crystal  symmetry  case  functional  remark  result  experiment
NaMg4LaP4  P2/m  -  DFT-PBEsol  -  density 2.908 g/cm³; mean distance to the nearest neighbour 2.640 Å; lattice constant a 6.984 Å; lattice constant b 4.264 Å; lattice constant c 7.343 Å; β of the conventional cell 90.50 °  -
O9Pb3SnTi2  Pm, no. 6  -  DFT-PBEsol  -  density 8.419 g/cm³; mean distance to the nearest neighbour 2.029 Å; lattice constant a 5.712 Å; lattice constant b 3.957 Å; lattice constant c 8.903 Å; β of the conventional cell 106.1 °  -
ordered Ga0.25Al0.75S  I-42m, no. 121  -  DFT-PBEsol  -  density 2.946 g/cm³; mean distance to the nearest neighbour 2.428 Å; lattice constant a 7.364 Å; lattice constant c 5.798 Å; mean distance from the S site to its 2 nearest neighbours 2.279 Å  -
FeIr2NbO8  Imm2, no. 44  -  DFT-PBEsol  -  density 8.814 g/cm³; mean distance to the nearest neighbour 1.912 Å; lattice constant a 6.361 Å; lattice constant b 6.523 Å; lattice constant c 6.004 Å; mean distance from the Fe site to its 6 nearest neighbours 1.876 Å  -
Hf2CO2  I4/mmm  -  r2SCAN+D3(BJ)  -  density 8.681 g/cm³; mean distance to the nearest neighbour 2.157 Å; lattice constant a 4.123 Å; lattice constant c 9.023 Å; mean distance from the O site to its 4 nearest neighbours 2.345 Å  -
BiO4V  Cmmm, no. 65  -  DFT-PBE  -  density 6.824 g/cm³; mean distance to the nearest neighbour 1.961 Å; lattice constant a 7.040 Å; lattice constant b 7.133 Å; lattice constant c 3.139 Å; mean distance from the V site to its 6 nearest neighbours 1.935 Å  BiO4V (pucherite, Pbcn): density = 6.69 g/cm³
ordered Ga0.75Al0.25N  Cm, no. 8  Cm atomic arrangement with 29% mixed pairs  DFT-PBE  -  density 5.284 g/cm³; mean distance to the nearest neighbour 1.943 Å; lattice constant a 10.58 Å; lattice constant b 3.192 Å; lattice constant c 11.05 Å; β of the conventional cell 100.1 °  -
Na2TaNbSe6  R3  -  DFT-r2SCAN  -  density 5.324 g/cm³; mean distance to the nearest neighbour 2.510 Å; lattice constant a 6.968 Å; lattice constant c 17.66 Å; mean distance from the Se site to its 2 nearest neighbours 2.612 Å  -
AlGa5NSb5  Cm, no. 8  -  DFT-PBE  -  density 5.216 g/cm³; mean distance to the nearest neighbour 2.451 Å; lattice constant a 15.74 Å; lattice constant b 4.221 Å; lattice constant c 9.964 Å; β of the conventional cell 106.2 °  -
I2NNa4P  P3m1, no. 156  -  DFT-PBE  -  density 3.012 g/cm³; mean distance to the nearest neighbour 2.681 Å; lattice constant a 4.341 Å; lattice constant c 13.20 Å; mean distance from the I site to its 6 nearest neighbours 3.225 Å  -
SbScSeTe2  R3m, no. 160  -  PBE+D3(BJ)  -  density 5.998 g/cm³; mean distance to the nearest neighbour 2.861 Å; lattice constant a 4.056 Å; lattice constant c 29.20 Å; mean distance from the Sc site to its 6 nearest neighbours 2.829 Å  -
CdGeCO  R3m  -  DFT-PBEsol  -  density 5.885 g/cm³; mean distance to the nearest neighbour 2.012 Å; lattice constant a 3.535 Å; lattice constant c 16.67 Å; mean distance from the Cd site to its 4 nearest neighbours 2.216 Å  -
Hf2N3Ta  Cm, no. 8  -  DFT-r2SCAN  -  density 13.96 g/cm³; mean distance to the nearest neighbour 2.236 Å; lattice constant a 7.794 Å; lattice constant b 3.027 Å; lattice constant c 6.011 Å; β of the conventional cell 103.4 °  -
ordered Ga0.5Al0.5N  Pm, no. 6  -  DFT-PBEsol  -  density 5.848 g/cm³; mean distance to the nearest neighbour 2.051 Å; lattice constant a 5.067 Å; lattice constant b 2.925 Å; lattice constant c 7.168 Å; β of the conventional cell 90.00 °  -
Fe3Mn  Pm-3m, no. 221  biaxially strained by +0.5% in the (001) plane  DFT-PBEsol  doubtful  density 9.232 g/cm³; mean distance to the nearest neighbour 2.414 Å; shortest distance from Mn to its first shell of neighbours 2.414 Å; longest distance from Mn to its first shell of neighbours 2.427 Å; strain normal to the (001) plane -0.590 %  -
AlGa2LuO6  R3, no. 146  R3 atomic arrangement with 23% mixed pairs  DFT-PBE  -  density 6.870 g/cm³; mean distance to the nearest neighbour 1.955 Å; lattice constant a 5.137 Å; lattice constant c 27.76 Å  -